Simulation summary

At the r2SCAN meta-GGA level, the (11-20) surface of Ge3SSeTe (P3m1) (7.9 Å film) (remark: doubtful: the cells may differ in a second way, such as a distortion that only some of them made, so their differences needn't come from the stated change) shows a calculated band gap of 0.90 eV.

At the r²SCAN+D3(BJ) level, a neutral tellurium monovacancy (site 4 of 4) in a sheet of BiSbSeTe$_{2}$ (20 atoms per supercell) (remark: doubtful) shows an electron affinity of 4.43 eV.

According to r2SCAN meta-GGA, a neutral B vacancy in AlB2-type ZrB2 (P6/mmm) (24-atom cell) has a mean outward shift of the defect site's first shell of neighbours of 0.072 Å and a largest shift of a host atom of 0.072 Å.

According to SevenNet-0+D3(BJ) (machine-learned potential), an atomically thin sheet of BiSbTe$_{3}$ (Cm) (2L) has a cleavage energy of 0.43 J/m².